DFT results

## cristobalite-type germanium dioxide in P4<sub>1</sub>2<sub>1</sub>2, Ag<sub>Ge</sub> center, substituted fraction x = 1/8
GGA-PBEsol results
net μ<sub>spin</sub> per cell: 1 Bohr magnetons
maximum spin magnetic moment on a single atom: 0.175 Bohr magnetons